Computed values

With RPA+rSE@PBEsol//r2SCAN+rVV10, we obtain for HBr/Si(111):H, with each top-layer Si bonded to a single H (non-dissociative adsorption, θ = 0.87 nm⁻²) (remark: not checked against measurements) an adsorption energy (negative if bound) of -0.12 eV.
Calculations on H$_2$S on non-crystalline SiO$_2$ with 4.1 F per nm² (non-dissociative adsorption, θ = 0.69 nm⁻²) with RPA+rSE@PBEsol//r2SCAN+rVV10 (remark: not checked against measurements; one small patch, and a learned potential made the glass; the surface is metastable, as it has a lower form) yield an adsorption energy (negative if bound) of -0.26 eV.
With RPA+rSE@PBEsol//r2SCAN+rVV10, we obtain for EtSH adsorbed on fluorinated α-Al2O3(0001), with 15.3 bridging F per nm² (non-dissociative adsorption, θ = 0.73 nm⁻²) (remark: not checked against measurements) an adsorption energy (negative if bound) of -0.24 eV.